First-principles data

With r2SCAN with a full core hole, we obtain for an O atom (neighbours Ga at 1.78 Å (which has 4 O), Zn at 2.03 Å (4 O), In at 2.07 Å (4 O)) in amorphous InGaZnO4 of low density (4.75 g/cm³) (defect-free, quenched sample 3, 1 eV broadening, energy scale calibrated to ZnO's measured peak) (remark: such values missed their lab check; a learned potential made the glass) an E_onset (O K-edge, σ = 0.25 Mb) of 531.72 eV, an O K-edge XAS centroid (528–548 eV) of 538.63 eV, an O K-edge XANES peak energy (peak 1 of 3) of 533.6 eV, a photon energy of O K-edge absorption peak 2 of 3 of 536.1 eV and a position of the 3rd of 3 oxygen K-edge X-ray absorption peaks of 544.2 eV.